With DFT (PBEsol), we obtain for F at the Σ11 (113)[1-10] symmetric tilt grain boundary in fcc Ir (one solute atom per 0.86 nm²) (remark: the same calculation in r2SCAN missed its lab check) an E$_{seg}$,min (from a bulk Ir substitutional site, negative if bound) of -1.09 eV.